DFT results

PBEsol gives a neutral aluminum vacancy in a sheet of AlOCl (24-atom cell) (remark: doubtful) a work function of 7.76 eV.
HSE06 gives a film, in (101) orientation, of AuCu8 (about 10 Å thick ({311} on the underlying cubic axes), with Pd for the outermost Cu) a work function of 4.67 eV.
PBEsol predicts that the (110) surface of YB6 (Pm-3m) (8.6 Å film) has a work function of 5.28 eV. In experiments on YB6 (Pm-3m), the work function is 2.2 eV (apparent (Richardson) work function, thermionic emission).
r²SCAN+rVV10 predicts that the (001) facet of tetragonal CaNi4Si6 (I-42m) (12.6 Å film) has a work function of 4.36 eV.
r²SCAN+rVV10 gives the (001) facet of orthorhombic YNi2Zn (Pmma) (6.5 Å film) a work function of 3.60 eV.
r²SCAN+D3(BJ)-ATM+SOC predicts that the (010) facet of orthorhombic MoPt2Si2Ge (Pmc2_1) (9.3 Å film) has a work function of 4.19 eV.
MVS predicts that the (100) facet of monoclinic BaPtAuBiSb (P2_1/m) (9.8 Å film) has a work function of 3.78 eV.
HSE06 predicts that the (110) surface of Y3Au2Ga (P4/mmm) (5.0 Å film) has a work function of 3.35 eV.